Simulation summary

compound, space group, case, theory, remark, total magnetic moment per atom [μ_B/atom]
MnPtNi2, P4/mmm, on the lattice of Ni2PtPd, SCAN, -, 1.41
VCu3, Pm-3m, on the lattice of VIr3, SCAN, -, 0.85
Ni2MnSc, P4/mmm, -, optPBE-vdW, -, 0.97
GaMn, Pm-3m, -, DFT (r2SCAN), -, 1.73
CrWSi2C4, P3m1, on the lattice of WMoSi2C4, vdW-DF-cx, -, 0.24
Ni4Pt2Mn2Fe, Immm, -, PBEsol+SOC, not the ground state, 1.11
CuCo3Mo2, P-6m2, -, HSE12, -, 1.23
GaRu2Mn, R-3m, -, PBEsol+SOC, -, 0.00